First-principles data

the reaction CoCp(CO)2* → Co(cyclo[CCHCHCHCH])(CO)2* + H* on Co/Si-terminated CoSi(100) precovered with 20.5 Co per nm² (supercell area of 1.56 nm²) was studied in harmonic transition-state theory on RPBE//rev-vdW-DF2 (remark: may include the slab's own magnetism; may be too fast, as any rise to the separated fragments isn't counted), where its log10 of the probability of reaction per surface impingement from the gas at 300 °C equals -6.1.

NH3* → NH2* + H* on Ru/Si-terminated CsCl-type RuSi(110) with 10.3 Si/nm² preadsorbed (supercell area of 0.97 nm²) was studied in optB88-vdW//rev-vdW-DF2 (remark: not checked against measurements), where its reaction energy E_rxn, non-interacting separate adsorbates equals -0.22 eV.

the gas-phase reaction GaF3 + PH3 → Ga(PH2)F2 + HF was studied in ωB97X-D3(BJ), where its length of the reacting Ga–F bond in the first reactant equals 1.73 Å, its Mayer bond order of the first reactant's reacting gallium–fluorine bond equals 1.06, its first reactant's Hirshfeld charge on gallium equals 0.83 e, its d(H–P) of the reacting bond in the second reactant equals 1.42 Å and its H–P Mayer bond order in the second reactant (reacting bond) equals 0.98.

Within HSE06 on r2SCAN geometries, a Ga atom (bonded to 4 O; 3.13 Å from the defect) at an O vacancy holding one H (charge -1; as H on metal; the missing O was bonded to 1 In, 1 Ga and 1 Zn; nearest metals In at 1.7 Å, Ga at 1.8 Å, Ga at 2.7 Å, Ga at 3.1 Å and In at 3.7 Å) in amorphous oxide with a metal composition of In:Ga:Zn = 3:2:1 (remark: such values missed their lab check; a learned potential made the glass; metals trap two of the electrons, and in HSE06 such forms are almost never as stable as charge +1; includes a lasting rearrangement of the glass) is found to have a nuclear quadrupole coupling constant C_Q of ⁷¹Ga of 19.4 MHz.

Within RPBE, CdTe [F-43m] (in compression along [110], other stresses relaxed) (remark: past the first instability in r2SCAN) is found to have a true compressive stress at 12% compression of 5.12 GPa, a true compressive stress at 14% compression of 6.21 GPa, a true compressive stress at 16% compression of 7.46 GPa, a true compressive stress at 18% compression of 8.65 GPa, a true compressive stress at 20% compression of 9.97 GPa and a true compressive stress at 22% compression of 10.6 GPa.

Within r2SCAN-D4/SMD//B3LYP-D4, ZrO2 etching by aqueous HF2⁻ plus NH4⁺ (cluster Zr(OH)3-OZr(OH)3, Zr-O bond broken) (etchant conc. 1 M, its parts pre-associated, 3 added explicit waters, alternate to the lowest path located, metal takes up the entering group first) (remark: this method missed its lab check; the metal has fewer neighbors than in many solids, so may react far more easily than its film; the metal may hold too few waters; ωB97M-V's barriers on metals are below measured ones; forms with a further bridge, which can be much lower, were left out) is found to have a Gibbs free energy barrier at 25 °C (largest rise from the reactants or any preceding minimum) of 43.6 kJ/mol.

Within DFT-HSE06, S_O in HfZrO4 [Pc] (O position, neighbour shell 2 Hf + 1 Zr averaging 2.11 Å, spin moment 1 μB at q = +3, 0 μB at q = +2, metastable at q = +2) (remark: one charge is never the lowest (negative U); the carrier changes its orbital on the way; the host also self-traps holes; from an extrapolated curve; such barriers missed their lab check, and real ones can be far lower) is found to have a classical activation energy for hole capture at charge +2, from the CC diagram of 0.04 eV.

Within r2SCAN+rVV10, a single Sb atom adsorbed at an A-type, square-microfaceted step of Ir(111) is found to have an energy at the lower step edge relative to the terrace of -1.064 eV.

Within HSE06-D3(BJ)//r2SCAN+rVV10, the reaction In(CH3COO)* + 2 F* → In vacancy + InF2(CH3COO)(g) at a top In atom (originally bonded to 3 O and 3 F) on fluorinated bixbyite In2O3(111), with 3.4 F per nm² (1.78 nm² cell) (remark: not checked against measurements; a state may be metastable) is found to have an energy required for desorption of the etch product of 5.76 eV.

the reactant complex of the gas-phase oxidative addition Rh(hfac)(CO) + CH3CH2I → Rh(C2H5)(hfac)I(CO) (singlet; hfac: hexafluoroacetylacetonate) was studied in r2SCAN-D4//ωB97X-D3(BJ) (remark: not checked against measurements), where its enthalpy change from the free reactants at 298 K equals -142.8 kJ/mol.

Within DD-r2SCAN, V_Ga in GaSb (most stable geometry for each charge state) (remark: not checked against measurements) is found to have a trap level E_t − E_v (2−/3−) of 0.40 eV, a linear pressure coefficient of ε(-2/-3) − E_VBM of 9 meV/GPa and a pressure coefficient of the (-2/-3) transition level relative to the conduction band, as depth below the CBM of 136 meV/GPa.

An In atom (bonded to 4 O and 1 H; to 5 O without the defect; 2.14 Å from the defect) at an O vacancy holding two H (charge +2; as one H on metal and a hydroxyl; the missing O was bonded to 3 In; nearest metals In at 2.1 Å, In at 2.1 Å, In at 2.2 Å, In at 3.0 Å and In at 3.5 Å) in amorphous oxide with a metal composition of In:Ga:Zn = 4:1:1 was studied in DFT-r2SCAN (remark: such values missed their lab check, which had only other elements; a learned potential made the glass; the structure isn't a minimum in HSE06), where its nuclear quadrupole interaction constant C_Q(¹¹⁵In) equals 404 MHz and its quadrupolar asymmetry parameter η_Q equals 0.12.